First-principles data

Calculations on interstitial O in InGaZnO4 in P2/m (with its cations ordered, net spin 1 μB at charge -1 and 0 μB at charge -2) with DD-r2SCAN (remark: one charge is never the lowest (negative U)) yield a mass-weighted lattice relaxation ΔQ between the -1 and -2 charge states of 4.44 amu^½ Å and a max. atomic displacement, -1/-2 of 0.47 Å.
Calculations on a surface O atom (bonded to Si, and to Si of the adsorbate; level with the adsorbate-free surface's top heavy atom) beside the adsorbed product of the step O-SiMe2(NMe2)* + H → O-SiMe(NMe2)(CH2)* + H2 (earlier: SiMe2(NMe2)2 binds at O-H and loses NMe2 as HNMe2) on α-cristobalite SiO2(101) with 4.9 single silanols per nm² (coverage 0.61 per nm²) with PBEsol ΔSCF on r2SCAN+rVV10 geometries (remark: its lab check passed, but had no case like this; the product may have lower forms) yield an E_B(O 1s) (adsorbate-free surface E_vac = 0, calibrated to one experimental line) of 537.72 eV and an O 1s chemical shift referenced to the substrate's own O 1s line of -0.22 eV.